Computed values

Calculations on Al₂As₃In₃P₂ (space group R3m) (-0.5% biaxial strain parallel to (0001)) with PET-OMat-S+D3(BJ) (machine-learned potential) yield a lowest zone-centre optic mode frequency (negative when imaginary) of 32.39 cm^-1.
With PET-MAD-S 1.6 (machine-learned potential), we obtain for Ge₂SiTi₃Zn₆ (space group C2/m) an E_f of -0.34 eV atom⁻¹.